Simulation summary

La7GeP5 (Cmcm, No. 63) by r2SCAN+rVV10 → occupied Ge 4p band center relative to the Fermi level -1.25 eV, number of electrons in occupied 3p states per P atom 3.8, occupied P 3p band center relative to the Fermi level -2.32 eV
CsTlAgTe2 (C2/m, No. 12) by r2SCAN+rVV10 → occupied Ag 4d band center relative to the Fermi level -4.27 eV, number of electrons in occupied 5s states per Te atom 1.8, occupied Te 5s band center relative to the Fermi level -11.19 eV, number of electrons in occupied 5p states per Te atom 4.6, occupied Te 5p band center relative to the Fermi level -2.43 eV
In3Te (P63/mmc) by r2SCAN+rVV10 → occupied Te 5p band center relative to the Fermi level -2.98 eV
CuSbSe2 (R3m) by r2SCAN+rVV10 → occupied Se 4p band center relative to the Fermi level -3.30 eV
In4Se5S (C2/m) by r2SCAN+rVV10 → occupied S 3p band center relative to the Fermi level -3.05 eV
La8AsTe4S3 (R-3m) by r2SCAN+rVV10 → occupied S 3p band center relative to the Fermi level -4.70 eV
AgSbTe2 (R-3m, No. 166) by r2SCAN+rVV10 → occupied Te 5s band center relative to the Fermi level -11.54 eV, number of electrons in occupied 5p states per Te atom 4.4, occupied Te 5p band center relative to the Fermi level -3.14 eV
Tl2PtI5 (Fmmm, No. 69) by r2SCAN+rVV10 → occupied I 5p band center relative to the Fermi level -2.55 eV